Compound & Symmetry & System & Functional & Remark & Result & measured \\
\hline
ZrAuCuAl & F-43m & on the lattice of ZrNiCuAl & r2SCAN & - & density of states within about 0.2 eV of the Fermi level 0.306 states/eV per atom; Drude plasma energy (mean over directions) 5.586 eV; resistivity times mean free path, ρλ (mean over directions) 12.45 10⁻¹⁶ Ω m² & - \\
WGe$_{5}$C$_{6}$ & C222 & on the lattice of WSi5C6 & PBEsol & - & calculated band gap 0.00 eV & - \\
WC-type MoP & - & +1% biaxial strain in the (11-20) plane & r2SCAN & - & lattice constant a 3.255 Å; lattice constant c 3.211 Å; density 7.218 g/cm³; mean distance to the nearest neighbour 2.462 Å; shortest distance from P to its first shell of neighbours 2.462 Å; longest distance from P to its first shell of neighbours 2.471 Å & unstrained MoP (P-6m2): density = 7.34 g/cm³; unstrained MoP (hexagonal, P-6m2): a = 3.222, c = 3.191 Å \\
InCuSb$_{2}$ & Cmmm & - & PBEsol & - & density 7.210 g/cm³; mean distance to the nearest neighbour 2.623 Å; lattice constant a 5.473 Å; lattice constant b 8.858 Å; lattice constant c 4.008 Å; mean distance from the Cu site to its 6 nearest neighbours 2.635 Å & - \\
Ag$_{3}$InGa$_{2}$O$_{6}$ & C2/m & - & PBEsol & doubtful & hole mass (harmonic mean over directions) 0.674 m_e & - \\
LaCu4In & F-43m & -1% biaxial strain in the (001) plane & r2SCAN & - & volume 16.5 Å³ per atom & - \\
InBiO4 & Cmmm & +1.5% biaxial strain in the (001) plane, other dimensions held & SevenNet-l3i5 (machine-learned potential) & - & energy relative to the unstrained cell 4.911 meV/atom; mean in-plane stress, positive in tension 3.622 GPa & - \\
Cu$_{2}$ZrSTe$_{2}$ & C2/m & - & r2SCAN & without LO-TO splitting & highest zone-center phonon frequency 307 cm⁻¹ & - \\